Calculated properties

| Formula | System | Theory | Remark | Result |
|---|---|---|---|---|
| bare Co(0001) slab | reaction C4H7O* → C3H7* + CO* at a full inhibitor layer of butanal (bound by butanal → C4H7O* + ½ H2; 6.1 per nm²), cell footprint 1.47 nm² | r2SCAN+rVV10 | - | C-C separation in the transition state, bond broken in the reaction 2.11 Å; lower limit of the transition-state imaginary frequency 278 1/cm; zero-point energy change from the reactant state to the transition state -0.08 eV |
| bare Pt(111) | reaction C4H7O* → C3H7* + CO* at a full inhibitor layer of butanal (bound by butanal → C4H7O* + ½ H2; 5.4 per nm²), 1.67 nm² cell | r2SCAN+rVV10 | the reference surface relaxed to a lower form | C-C separation in the transition state, bond broken in the reaction 2.02 Å; lower limit of the transition-state imaginary frequency 649 1/cm |